Calculated properties

Crystal, Symmetry, Functional, Remark, Mixing enthalpy with respect to R-3m CaAgTeI and R-3m CaAgTeCl [meV per atom]
monoclinic ordered CaAgTeI0.25Cl0.75, Cm, r²SCAN+D3(BJ), doubtful: the cell and its end members may not have kept one structure, 16.00